Calculated properties

ωB97M-V//r²SCAN+rVV10 gives the ligand transfer F* + Si(CH3)3(NMe2) → NMe2* + SiF(CH3)3, which hands NMe2 to a top Sc atom (originally bonded to 5 F) on fivefold-coordinated site on ScF3(100) (simulation cell with a 1.62 nm² cross-section parallel to the surface) (remark: not checked against measurements) an adsorption energy of the reactant in the initial state, negative when bound of -1.80 eV, a reaction energy before product desorption, relative to the separated reactants of -0.44 eV and a ΔE (separated reactants → separated products, most stable surface structure found) of -0.01 eV.
HSE06-D3(BJ)//r²SCAN+rVV10 gives the reaction As(CH3)3(g) → As(CH3)2* + CH3* (dissociative adsorption) at the two atoms of one dimer (bare As and bare As) on adsorbate-free c(4×4)β GaAs(001) (central dimer of the block, 1.28 nm² surface cell) (remark: not checked against measurements) a ΔE_ads before reaction (negative if bound) of -0.80 eV and an energy of reaction from isolated reactants to product, at the best site identified of -0.98 eV.
rev-vdW-DF2//r²SCAN+rVV10 predicts that the etch step (*N)2SiF2 + HF(g) → (*N)SiF3 + *NH (HF breaking the Si-N back bond; once the site has reacted with 1 HF; the site also has a dative bond to *NH2) on β-Si3N4(0001) with 6.0 × 10^14 cm⁻² NH2 and 6.0 × 10^14 cm⁻² NH (simulation cell with a 1.50 nm² cross-section parallel to the surface) (remark: not checked against measurements) has an adsorption energy of the reactant in the initial state, negative when bound of -0.85 eV and an energy of the product relative to the separated reactants of -0.86 eV.
ωB97M-V//r²SCAN+rVV10 gives the reaction O-H* + AlMe2(OiPr) → O-AlMe(OiPr)* + CH4 (first ligand exchange) on hydroxylated w-ZnO(10-10) (3.0 terminal OH, 3.0 bridging OH and 3.0 H2O per nm²) (cell cross-section 1.34 nm² parallel to the surface) (remark: not checked against measurements) a ΔE_ads before reaction (negative if bound) of -2.16 eV, an energy of the separated products relative to the separated reactants of -1.82 eV, a reaction energy ΔE, separated reactants → separated products, at the most favorable site found of -3.45 eV, a reaction energy ΔE, separated reactants → adsorbed products (before desorption) of -2.11 eV and an energy of desorption of the gaseous product of 0.29 eV.
HSE06-D3(BJ)//r²SCAN+rVV10 gives the etch step (*Si)2SiF2 + Cl2(g) → (*Si)SiClF2 + *SiCl (Cl2 breaking the Si-Si back bond; once the site has reacted with 1 F2) on silicon (100) surface in the 2×1 reconstruction with one fluorine atom at each end of every dimer (computational cell spanning 1.18 nm² in the surface plane) (remark: not checked against measurements) an energy of adsorption before reaction (negative = favourable) of -0.22 eV and a ΔEr for the best of the sites examined (separated reactants to product) of -2.70 eV.
HSE06-D3(BJ)//r²SCAN+rVV10 gives the etch step (*O)3SiF + HF(g) → (*O)2SiF2 + *OH (HF breaking the Si-O back bond) on α-quartz SiO2(10-10) with 7.6 vicinal silanols per nm² (computational cell spanning 1.31 nm² in the surface plane) (remark: not checked against measurements) an energy of adsorption before reaction (negative = favourable) of -0.65 eV and an energy change on forming the product from the separated reactants of -0.30 eV.
RPBE//r²SCAN+rVV10 gives the ligand transfer F* + SiHCl(CH3)2 → H* + SiFCl(CH3)2, which hands H to a top Hf atom (originally bonded to 6 F) on amorphous HfF4 (1.39 nm² cell) (remark: not checked against measurements; one site of one small amorphous model) an adsorption energy of the reactant in the initial state, negative when bound of 0.17 eV, a ΔE (separated reactants → separated products) of 0.91 eV, a reaction energy before product desorption, relative to the separated reactants of 1.19 eV and a ΔE_des of the gaseous product of -0.28 eV.
rev-vdW-DF2//r²SCAN+rVV10 gives the ligand transfer F* + SiHCl(CH3)2 → Cl* + SiHF(CH3)2, which hands Cl to a top Al atom (originally bonded to 5 F) on α-AlF3 (11-20) surface (simulation cell with a 1.39 nm² cross-section parallel to the surface) (remark: not checked against measurements) an adsorption energy of the reactant in the initial state, negative when bound of -0.89 eV and a reaction energy before product desorption, relative to the separated reactants of -0.55 eV.
RPBE//r²SCAN+rVV10 predicts that the reaction Ge-H* + TiCl4 → Ge-TiCl3* + HCl (ligand exchange on a hydrogen-ended surface) on H-ended Ge(111), one H bonded to each top-layer Ge atom (cell cross-section 1.25 nm² parallel to the surface) (remark: not checked against measurements) has a ΔE_ads before reaction (negative if bound) of 0.20 eV, an energy of the separated products relative to the separated reactants of 1.36 eV, a reaction energy ΔE, separated reactants → adsorbed products (before desorption) of 1.44 eV and an energy of desorption of the gaseous product of -0.09 eV.
ωB97M-V//r²SCAN+rVV10 predicts that the reaction O-H* + Ni(iPr-amd)2 → O-Ni(iPr-amd)* + HiPr-amd (first ligand exchange; iPr-amd = N,N'-diisopropylacetamidinato) on hydroxylated monoclinic HfO2(-111) surface with terminal and bridging OH densities of 2.3 and 2.3 nm⁻², respectively (cell cross-section 1.31 nm² parallel to the surface) (remark: not checked against measurements; crowded by its periodic images) has a ΔE_ads before reaction (negative if bound) of -2.28 eV.
rev-vdW-DF2//r²SCAN+rVV10 predicts that the reaction H2O(g) + CH3* → OH* + CH4(g) (exchange with a surface group; the molecule's H atom bonds to the surface group's C atom, and the rest of the molecule stays on the surface) at a surface In atom on otherwise clean InN(10-10) surface (N-H at a neighbouring site, 1.61 nm² periodic surface cell) (remark: not checked against measurements) has a ΔE_ads before reaction (negative if bound) of -0.74 eV, an energy of the separated products relative to the separated reactants of -0.67 eV, a reaction energy ΔE, separated reactants → adsorbed products (before desorption) of -0.87 eV and an energy of desorption of the gaseous product of 0.19 eV.
r²SCAN+rVV10 gives the reaction PH2C(CH3)3(g) → PHC(CH3)3* + H* (dissociative adsorption; PHC(CH3)3 goes to the Ga atom and H to the P atom) at two bonded surface atoms (bare Ga and bare P) on clean GaP(110) (1.25 nm² cell) (remark: not checked against measurements) a pre-reaction adsorption energy (negative = energetically favorable) of -1.30 eV and an E(product) − E(separated reactants) of -0.92 eV.
RPBE//r²SCAN+rVV10 gives the etch step (*GeH)(*Si)2Si(OH) + H2O(g) → (*Si)2Si(OH)2 + *GeH2 (H2O breaking the Si-Ge dimer bond) on Si0.5Ge0.5(100), with OH on each dimer's Si and H on its Ge, on alternate sides of the row (at a site where one Si atom starts bonded to O at 1.66, Si at 2.35, Si at 2.37, Ge at 2.47 Å, 1.22 nm² cell) (remark: not checked against measurements; one random arrangement of the alloy) an adsorption energy of the reactant in the initial state, negative when bound of -0.18 eV and an energy of the product relative to the separated reactants of -0.34 eV.
rev-vdW-DF2//r²SCAN+rVV10 predicts that the etch step H(g) → H (on its neighbour C), with the surface's C-C parted (the first reaction of H• near the C-C back bond of (*C)2(*CH)CH) on dimerized diamond(100)-(2×1) surface with a full monolayer of H, one per dimer atom (simulation cell with a 1.01 nm² cross-section parallel to the surface) (remark: not checked against measurements) has an adsorption energy of the reactant in the initial state, negative when bound of -0.10 eV and an energy of the product relative to the separated reactants of 0.58 eV.
RPBE//r²SCAN+rVV10 predicts that the reaction O-H* + Zr(NMe2)4 → O-Zr(NMe2)3* + HNMe2 (first ligand exchange) on hydroxylated h-La2O3(0001) with 10.0 OH/nm² (cell cross-section 1.20 nm² parallel to the surface) (remark: not checked against measurements) has a ΔE_ads before reaction (negative if bound) of 0.80 eV, an energy of the separated products relative to the separated reactants of -0.51 eV, a reaction energy ΔE, separated reactants → separated products, at the most favorable site found of -0.54 eV and a reaction energy ΔE, separated reactants → adsorbed products (before desorption) of 0.91 eV.
r²SCAN+rVV10 gives the reaction N-H* + SiH3(NiPr2) → N-SiH3* + HNiPr2 (first ligand exchange) on TiN(111) terminated by a full NH layer at the next N lattice sites (cell cross-section 0.93 nm² parallel to the surface) (remark: not checked against measurements) a ΔE_ads before reaction (negative if bound) of -0.55 eV, an energy of the separated products relative to the separated reactants of -0.83 eV, a reaction energy ΔE, separated reactants → adsorbed products (before desorption) of -1.28 eV and an energy of desorption of the gaseous product of 0.45 eV.
RPBE//r²SCAN+rVV10 predicts that the reaction O-H* + ZrCp(NMe2)3 → O-Zr(C5H5)(NMe2)2* + HNMe2 (first ligand exchange) on α-Al2O3(0001) with a hydroxylated surface: terminal OH 5.1 nm⁻², bridging OH 5.1 nm⁻² (cell cross-section 1.37 nm² parallel to the surface) (remark: not checked against measurements) has a ΔE_ads before reaction (negative if bound) of 1.23 eV and a reaction energy ΔE, separated reactants → separated products, at the most favorable site found of -0.83 eV.
ωB97M-V//r²SCAN+rVV10 predicts that the ligand transfer F* + SiCl4 → Cl* + SiFCl3, which hands Cl to a top Zr atom (originally bonded to 6 F; already with 2 Cl in place of as many F) on ZrF4 (β polymorph), (100) surface (simulation cell with a 1.54 nm² cross-section parallel to the surface) (remark: not checked against measurements) has an adsorption energy of the reactant in the initial state, negative when bound of -0.58 eV and a reaction energy before product desorption, relative to the separated reactants of 0.28 eV.
rev-vdW-DF2//r²SCAN+rVV10 predicts that the ligand transfer F* + SiHCl(CH3)2 → H* + SiFCl(CH3)2, which hands H to a top Zn atom (originally bonded to 5 F) on ZnF2(110) surface (simulation cell with a 1.65 nm² cross-section parallel to the surface) (remark: not checked against measurements) has an adsorption energy of the reactant in the initial state, negative when bound of -0.95 eV, a ΔE (separated reactants → separated products) of -0.18 eV, a reaction energy before product desorption, relative to the separated reactants of -1.12 eV and a ΔE_des of the gaseous product of 0.94 eV.
RPBE//r²SCAN+rVV10 gives the ligand transfer F* + SiBr4 → Br* + SiFBr3, which hands Br to a top Al atom (originally bonded to 4 F and 2 O) on amorphous AlOF (1.39 nm² cell) (remark: not checked against measurements; one site of one small amorphous model; the starting site has a lower form) an adsorption energy of the reactant in the initial state, negative when bound of 0.12 eV, a ΔE (separated reactants → separated products) of 0.04 eV and a reaction energy before product desorption, relative to the separated reactants of 1.38 eV.
r²SCAN+rVV10 gives the etch step *Ga + *SbH2 + HCl(g) → *Ga-Cl + SbH3(g) (HCl turning SbH2 into SbH3; once the site has reacted with 2 HCl) on bare GaSb(110) (1.58 nm² cell) (remark: not checked against measurements) an energy of adsorption before reaction (negative = favourable) of -0.43 eV, a ΔE_rxn with reactants and products at infinite separation of 0.88 eV, a reaction energy ΔE at the most favourable site found (isolated reactants to isolated products) of -0.18 eV and an energy of the adsorbed products relative to the separated reactants of 0.08 eV.
HSE06-D3(BJ)//r²SCAN+rVV10 predicts that the reaction Cl(g) + H* → HCl(g) (abstraction by a radical) at a surface C atom on H-covered diamond (110) surface (cell cross-section 1.07 nm² parallel to the surface) (remark: not checked against measurements; its electronic state is in doubt; the surface has already gained unpaired spins) has a ΔE_ads before reaction (negative if bound) of -0.81 eV.
rev-vdW-DF2//r²SCAN+rVV10 gives the ligand transfer F* + Sn(acac)2 → acac* + SnF(acac), which hands acac to a top Y atom (originally bonded to 8 F) on YF3(010) surface (simulation cell with a 1.66 nm² cross-section parallel to the surface) (remark: not checked against measurements) an adsorption energy of the reactant in the initial state, negative when bound of -0.90 eV, a ΔE (separated reactants → separated products) of -0.04 eV, a reaction energy before product desorption, relative to the separated reactants of -1.15 eV, a ΔE_des of the gaseous product of 1.11 eV and a ΔE (separated reactants → separated products, most stable surface structure found) of -0.24 eV.
RPBE//r²SCAN+rVV10 predicts that the etch step SF6(g) → 3 F (each on 1 Ni) + SF3 (near the surface, with no covalent bond to it), where the SF3 is held as a cation (SF6 breaking its S-F bond) on clean Ni(111) slab (simulation cell with a 0.83 nm² cross-section parallel to the surface) (remark: not checked against measurements) has an adsorption energy of the reactant in the initial state, negative when bound of 0.20 eV and an energy of the product relative to the separated reactants of -1.13 eV.